DFT results

* lead manganese tungsten oxide Pb2MnWO6 (space group Fm-3m): r2SCAN+U formation energy from the elements -1.84 eV atom⁻¹
* Ca6PdPb intermetallic (space group Immm): DFT-r2SCAN total magnetic moment per atom 0.00 μB per atom